First-principles data

[PBE0-D3(BJ)] the gas-phase reaction ZrF3Cl → ZrF3 + Cl: Zr-Cl bond length to the leaving ligand in the reactant = 2.342 Å, total bond order to the leaving ligand (Wiberg-Mayer analysis) = 0.98, relaxed force constant of the breaking bond = 240 N/m, QTAIM charge of the leaving ligand in the reactant = -0.63 e, bond snapping energy (electronic, unrelaxed fragments) = 517 kJ/mol
[r²SCAN-D4/SMD//B3LYP-D4] NH3-assisted In-As hydrolysis step in aqueous etching of InAs (modeled by the In(OH)2(H2O)-AsH2 cluster), plus 3 explicit H2O, etchant conc. 1 M, route beginning with attachment of the incoming group to the metal (remark: this method missed its lab check; includes the metal's uptake of water; the metal may hold too few waters): ΔG of the reactant complex vs. separated reactants (25 °C) = -20.2 kJ/mol, G_rel of the 1st TS (forming In–N bond, 25 °C, zero at separated reactants) = 0.1 kJ/mol, G_rel of the 1st intermediate (intact bond, new metal-bound group other than H2O, T = 25 °C, referenced to separated reactants) = -30.0 kJ/mol, G(TS2, 3 H transfers) − G(separated reactants) at 25 °C = 65.0 kJ/mol, relative Gibbs energy ΔG of INT2 (bond uncleaved, incoming non-water group bound to the metal, 25 °C, separated reactants as zero) = 16.3 kJ/mol, ΔG(TS3, In–N cleavage) vs. separated reactants at 25 °C = 56.3 kJ/mol
[HSE06 (relaxed in HSE06)] one extra H2O molecule (intact or dissociated into two OH groups) in amorphous In-Ga-Zn-O (In:Ga:Zn = 1:3:6), at a site beside a void where it rests at charge 0 as two hydroxyls, with O bonded to Zn at 2.01 Å, Zn at 2.22 Å, In at 2.28 Å, and O bonded to Ga at 2.06 Å, In at 2.17 Å, In at 2.20 Å (remark: a learned potential made the glass; not checked against measurements, and a related check on crystals missed; one site in one model): relative energy of the two-OH form (intact molecule taken as zero) = -0.58 eV
[r²SCAN on r²SCAN+rVV10 geometries] fluorinated silica glass (SiOF) at 7 at.% F (simulated as Si36F8O68), reaction Si-O + NH3 → Si-NH2 + H-O of one molecule with one Si-O bond, averaged over 3 representative bonds (remark: barely checked against measurements; the glass is a bond-switching model; probably about 0.2 eV too low, to judge by coupled cluster on molecules): barrier height ΔE‡ relative to the infinitely separated molecule and glass = 1.71 eV